First-principles data

At the G0W0@ωB97X-D3(BJ)//ωB97X-D3(BJ) level, gaseous N2H2 (name: diazene) (remark: not checked against measurements) shows a binding energy of occupied level 5 (counted from the highest, with levels of like energy grouped) of 23.3 eV and a binding energy of occupied level 6 (counted from the highest, with levels of like energy grouped) of 32.5 eV.